Simulation summary

Compound	System	Theory	Remark	Isotropic ²⁷Al hyperfine coupling a [MHz]	Axial ²⁷Al hyperfine coupling b (A∥ = a + 2b) [MHz]
wurtzite AlN	Ta$_\text{Al}$, charge +1, spin 1/2, about Cs symmetry, nucleus: Al with 4 N at 1.88 to 1.91 Å, 3.26 Å from the atom with the most spin	DD-PBE0 on HSE06 geometries	the isotropic part lacks core polarization	27.0	2.29